| Compound | Space group | Case | Method | off-center displacement of Mo [angstrom] |
|---|---|---|---|---|
| wurtzite AlN | P63mc | Mo on Al's site, charge -1, 4 unpaired electrons | DFT-r2SCAN | 0.14 |
| beta-Ga2O3 | C2/m | gallium-site molybdenum (Mo(Ga)), tetrahedral Ga site, charge state +1, 2 unpaired electrons | DFT-r2SCAN | 0.23 |